[r2SCAN] Zr3TiRh4 [P4/mmm]: shortest Ti–Rh bond length = 2.65 angstrom, shortest Zr–Rh bond length = 2.80 angstrom
[r2SCAN] AgAsS2 [C2/c, no. 15]: shortest As–S bond length = 2.24 angstrom, shortest Ag–S bond length = 2.40 angstrom